Calculated properties

r2SCAN meta-GGA predicts that hexagonal dicobalt germanide (20 GPa) has a calculated VBM–CBM gap of 0.00 eV. Measurements on Co2Ge (hexagonal, P63/mmc) at ambient pressure find a band gap of 0 eV (metallic, no gap).